DFT results

compound; symmetry; case; method; remark; result
HfZr6In; P4/mmm; neutral In vacancy, 32-atom cell, from the pure elements; HSE06 hybrid DFT; doubtful: it includes the strain energy of another functional's geometry; energy of formation 3.79 eV
Pt3Ni4Al7; #123; gallium substituting for aluminum (site 4 of 4), Ga doping level: 14.3%; N12; -; DOS within ~0.4 eV of EF 0.397 states/eV per atom